Br8KTlV2 (R-3) by r2SCAN+U+rVV10 → abs(m_spin) on V (SOC) 1.75 μ_B
MoPt3 (I4/mmm) by r2SCAN → abs(m_spin) on Mo (SOC) 0.42 μ_B, net spin magnetic moment including spin–orbit interaction 0.49 μB per formula unit
N4UY3 (I4/mmm) by r2SCAN → abs(m_spin) on U (SOC) 1.30 μ_B, net spin magnetic moment including spin–orbit interaction 1.77 μB per formula unit
CoPt (I41/amd) by r2SCAN → abs(m_spin) on Co (SOC) 2.13 μ_B, abs(m_spin) on Pt (SOC) 0.40 μ_B, net spin magnetic moment including spin–orbit interaction 2.38 μB per formula unit
Mg4VPt5 (P4/mmm) by r2SCAN → abs(m_spin) on V (SOC) 1.64 μ_B
Ce2Np2S7 (Imm2) by r2SCAN → abs(m_spin) on Ce (SOC) 0.75 μ_B, net spin magnetic moment including spin–orbit interaction 7.71 μB per formula unit
Cl6KLaPu (P-31c) by r2SCAN+rVV10 → abs(m_spin) on Pu (SOC) 5.15 μ_B, net spin magnetic moment including spin–orbit interaction 5.85 μB per formula unit
B4Co4U (P42/nmc) by r2SCAN → abs(m_spin) on U (SOC) 1.27 μ_B, net spin magnetic moment including spin–orbit interaction 1.35 μB per formula unit
Cr2Se4Tl (P2/m) by r2SCAN+rVV10 → abs(m_spin) on Cr (SOC) 2.82 μ_B, abs(m_spin) on Se (SOC) 0.18 μ_B, net spin magnetic moment including spin–orbit interaction 5.22 μB per formula unit
tripod kagome Gd3Mg2O14Sb3 by r2SCAN → abs(m_spin) on Gd (SOC) 6.84 μ_B, net spin magnetic moment including spin–orbit interaction 6.97 μB per formula unit
GeNi6Pt2 (C2/m) by r2SCAN → abs(m_spin) on Pt (SOC) 0.24 μ_B, net spin magnetic moment including spin–orbit interaction 3.75 μB per formula unit
CFeHf3 (Cmcm) by r2SCAN → abs(m_spin) on Fe (SOC) 2.36 μ_B